DFT results

Crystal & Space group & Method & Result \\
\hline
CsSc6Se3Te6 & No. 162 & r²SCAN+rVV10 & mean surface energy of the equilibrium shape 0.34 J/m²; share of the equilibrium shape on its main form of face 47 %; flatness of the equilibrium shape 2.27; elongation of the equilibrium shape 1; sphericity of the equilibrium shape 0.81; formation energy of a 5 nm particle -1.479 eV per atom \\
AuPt3Sb8 & No. 148 & r²SCAN+rVV10 & shear modulus 57 GPa; Young's modulus 146 GPa \\
(110)-oriented FeIr2Li surface & No. 225 & r2SCAN & work function 4.37 eV \\
InRh12Sb10Se13 & P3 & r²SCAN+rVV10 & magnetic moment 0.00 μB/atom \\
ZrTaN & P3m1 & r2SCAN & formation energy -1.17 eV/atom \\
(110)-oriented B3BeLaRe surface & No. 65 & r2SCAN & work function 3.35 eV \\
(10-10)-oriented O11SrTa4 surface & No. 182 & r2SCAN & surface energy 1.23 J/m2 \\
CaGa4O7 & No. 15 & HSE06 & computed least direct gap 4.45 eV; density 4.38 g/cm³; energy above competing phases -21 meV/atom \\
Ga3Ta & No. 139 & r²SCAN+rVV10 & shear modulus 97 GPa; Young's modulus 240 GPa \\
W7Se22 & P1 & r²SCAN+rVV10 & density 6.96 g/cm³; energy above competing phases 33 meV/atom; cohesive energy 4.49 eV/atom \\
NaMoO2 & R-3m & r2SCAN & formation energy -1.82 eV/atom \\
(10-10)-oriented RhScTe surface & No. 186 & r2SCAN & work function 3.68 eV \\